Simulation summary

formula, method, interfacial work of separation [J m⁻²], shortest nearest-neighbour distance across the interface [Å], interface dipole [eV]
MgGeN₂(100) (Pna2₁) on a CaMg₂N₂(101̄1) (P3̄m1) substrate, r2SCAN+rVV10, 1.27, 1.99, 1.64